DFT results

compound  system  functional  remark  stretched Ru-O bond length in the TS geometry (bond breaking) [Å]  magnitude of the imaginary frequency at the transition state in the rigid-slab approximation [cm-1]  net Bader charge of the adsorbate at the transition state [e]  zero-point energy correction to the forward activation energy [eV]
decomposition of adsorbed Ru(acac)3 to adsorbed Ru(acac)2 and adsorbed acetylacetonate on the ruthenium (0001) surface precovered with 5.0 hydrogen atoms per square nanometer  1.59 nm² cell, acac: acetylacetonate  rev-vdW-DF2  the search may have missed a lower arrangement of the layer; DFT didn't follow the whole path  2.08  42  -1.21  0.00